Simulation summary

When an O vacancy decorated with SH near the interface of amorphous Al₂O₃ on amorphous InGaZnO₄ (0.2 Å into the a-InGaZnO₄ from interface 1) is calculated with HSE06 hybrid DFT (remark: one site in one model; a lower structure may be missing; the passivant doesn't stay bonded at the defect; an unsure charge correction; not checked against measurements), the binding energy (positive if bound) relative to a free SH radical (Fermi level at the VBM of amorphous InGaZnO4) is 7.44 eV and the binding energy (positive if bound) relative to a free SH radical (Fermi level at mid-gap of amorphous InGaZnO4) is 3.51 eV.
We ran r2SCAN meta-GGA on an O vacancy with added SH near the interface of amorphous SiO2 on amorphous InGaZnO4 (1.3 Å into the amorphous InGaZnO4 from interface 1) (remark: one site in one model; the passivant doesn't stay bonded at the defect; includes a wider rearrangement of the stack; not checked against measurements) and found that its binding energy (positive if bound) relative to a free SH radical (charge +1 before and after) is 3.82 eV.
We ran r2SCAN meta-GGA on an As dangling bond (backed by one Al, one Ga and one In) with added SH near the interface of Al2O3 on As-terminated In0.5Ga0.5As(001) (1.1 Å into the In0.5Ga0.5As from interface 1, the upper As-terminated (001) face of In0.5Ga0.5As against Al2O3) (remark: one site in one model; the site was built around H, so may be tight; a lower structure may be missing; the passivant doesn't stay bonded at the defect; the defect moves or rebonds away from this site; not checked against measurements) and found that its binding energy (positive if bound) relative to a free SH radical (charge 0 before and after) is 2.40 eV, its binding energy (positive if bound) relative to a free SH radical (Fermi level at the VBM of In0.5Ga0.5As) is 2.12 eV, its binding energy (positive if bound) relative to a free SH radical (Fermi level at mid-gap of In0.5Ga0.5As) is 2.22 eV and its binding energy (positive if bound) relative to a free SH radical (Fermi level at the CBM of In0.5Ga0.5As) is 2.31 eV.
We ran HISS on a Ga dangling bond (backed by three N) with added SH near the interface of Al2O3 on Al0.25Ga0.75N(0001) (0.8 Å deep in Al₀.₂₅Ga₀.₇₅N, interface 1, Ga-face (0001) Al₀.₂₅Ga₀.₇₅N/Al₂O₃) (remark: one site in one model; the site was built around H, so may be tight; a lower structure may be missing; the passivant also bonds to other atoms; the passivant doesn't stay bonded at the defect; the defect moves or rebonds away from this site; a nearby site is lower; a lower state of another sort isn't counted; its depth differs with its charge; not checked against measurements) and found that its binding energy (positive if bound) relative to a free SH radical (charge +1 before and after) is 0.16 eV.